{"formula": "hydroxylated α-cristobalite SiO₂(101) (single silanols, 4.9 OH/nm²)", "case": "band of the O-H stretch of weakly hydrogen-bonded OH bonded to Si (the higher in wavenumber of 2 such; 2 modes per cell) at the reacting site before the step Hf-O-H* + HfCl4 → Hf-O-HfCl3* + HCl (earlier: HfCl4 binds at O-H and loses Cl as HCl, then H2O replaces the grafted group's Cl with OH, releasing HCl (three times)), 1.6 nm² cell", "xc": "DFT-PBEsol", "remark": "not checked against measurements", "surface-normal component of the infrared intensity per cell [km/mol]": 13}